Computed values

trigonal Co2AlSi2 (cobalt aluminum silicide) [P-3m1] / HLE17 / density of states within about 0.4 eV of the Fermi energy 0.327 states/eV per atom
MgV2O4 [I41/amd], Pt substituting for V, 1 in 8 / vdW-DF-cx / density of states within about 0.4 eV of the Fermi energy 0.572 states/eV per atom / electron spin polarization in an energy window around E_F -2.56 % / total spin moment m_s of the cell 2.086 Bohr magnetons / largest atomic spin magnetic moment 1.690 Bohr magnetons
tetragonal Au-Cu-Ag compound Au2CuAg5 [I4/mmm] / r2SCAN+SOC / density of states within about 0.4 eV of the Fermi energy 0.266 states/eV per atom
Nb4AlC2 [Cmcm] / r2SCAN+SOC / density of states within about 0.4 eV of the Fermi energy 0.402 states/eV per atom
cubic Ti-Ir-Rh compound TiIr6Rh [Fm-3m], cobalt-on-rhodium substitution (Co_Rh), 1 out of 4 / PBEsol / density of states within about 0.4 eV of the Fermi energy 0.867 states/eV per atom / electron spin polarization in an energy window around E_F 0.66 % / largest atomic spin magnetic moment 1.338 Bohr magnetons
hexagonal Y6FeSb2 (yttrium iron antimonide) [P-62m], lead-on-antimony substitution (Pb_Sb), 1 out of 6 / PBEsol / density of states within about 0.4 eV of the Fermi energy 1.060 states/eV per atom / electron spin polarization in an energy window around E_F 4.83 % / total spin moment m_s of the cell 0.733 Bohr magnetons / largest atomic spin magnetic moment 1.264 Bohr magnetons
Ti3Ta2Nb2N7 [Cm] / mBEEF / density of states within about 0.4 eV of the Fermi energy 0.490 states/eV per atom
monoclinic Ti-Ag compound TiAg4 [C2/m] / r2SCAN+SOC / density of states within about 0.4 eV of the Fermi energy 0.707 states/eV per atom
AuAg14Zn [Amm2], neutral Ag vacancy (site 3 of 7), 32-atom cell / SOGGA / density of states within about 0.4 eV of the Fermi energy 0.251 states/eV per atom
tetragonal Nb-W compound NbW3 [P4_2/mmc], manganese-on-niobium substitution (Mn_Nb), 1 out of 8 / r2SCAN / density of states within about 0.4 eV of the Fermi energy 0.583 states/eV per atom
Y5Ga2Sn [Fmmm], neutral Sn vacancy, 32-atom cell / HISS / density of states within about 0.4 eV of the Fermi energy 0.680 states/eV per atom
Au2InSn3 [P-6m2], neutral Sn-on-In antisite, 36-atom cell / rMS-RPBEl / density of states within about 0.4 eV of the Fermi energy 0.424 states/eV per atom
monoclinic Te6As3P5 [Pm] / v2-sregTM / density of states within about 0.4 eV of the Fermi energy 0.207 states/eV per atom
hexagonal Ca-Rh-In compound Ca2RhIn3 [P6_3/mmc] / GAM / density of states within about 0.4 eV of the Fermi energy 0.557 states/eV per atom
tetragonal Ca2Cu4AlGe3 (calcium copper aluminum germanide) [P-4m2], neutral aluminum-on-copper antisite (Al_Cu) (site 3 of 3), 30-atom supercell / r2SCAN+SOC (remark: doubtful) / density of states within about 0.4 eV of the Fermi energy 0.325 states/eV per atom
monoclinic CuSn2Sb3 (copper tin antimonide) [Cc], lead-on-tin substitution (Pb_Sn) (site 2 of 2), 1 out of 12 / r2SCAN+SOC / density of states within about 0.4 eV of the Fermi energy 0.142 states/eV per atom
monoclinic Ag-Au-In compound AgAu3In [C2/c] / optB86b-vdW / density of states within about 0.4 eV of the Fermi energy 0.291 states/eV per atom
MgTaIr2 [P4/mmm] / r2SCAN / density of states within about 0.4 eV of the Fermi energy 0.525 states/eV per atom
monoclinic NbWSe4 (niobium tungsten selenide) [Cm] / GFN1-xTB (tight binding) / density of states within about 0.4 eV of the Fermi energy 0.588 states/eV per atom
orthorhombic Ni-Au-Cu compound NiAu5Cu6 [Cmmm] / r2SCAN+rVV10+SOC / density of states within about 0.4 eV of the Fermi energy 0.321 states/eV per atom
CrB-type scandium monosilicide [Cmcm], beryllium-on-silicon substitution (Be_Si), x_Be = 3.12% / PBEsol / density of states within about 0.4 eV of the Fermi energy 0.540 states/eV per atom
orthorhombic Sr2Pt3AgSb4 (strontium platinum silver antimonide) [C222], potassium-on-strontium substitution (K_Sr), 1 out of 6 / PBEsol / density of states within about 0.4 eV of the Fermi energy 0.396 states/eV per atom
tetragonal Ti-Ir-Pt compound TiIrPt2 [P4/mmm], gold-on-platinum substitution (Au_Pt), 1 out of 16 / r2SCAN+rVV10 / density of states within about 0.4 eV of the Fermi energy 0.476 states/eV per atom
tetragonal Sr2MnPt3Si4 (strontium manganese platinum silicide) [P-4m2] / TM / density of states within about 0.4 eV of the Fermi energy 0.504 states/eV per atom / electron spin polarization in an energy window around E_F -1.56 % / largest atomic spin magnetic moment 3.100 Bohr magnetons